Formula  Space group  Case  Method  Result
rhombohedral BrClK2  R-3m  sulfur dopant on a chlorine site, sublattice concentration 1/7  PBEsol  net spin moment of the cell 0.999 μB; largest spin moment on one atom 0.493 μB
monoclinic O4TiV  Cm  -  revPBE+U  net magnetic moment 0.17 μB per atom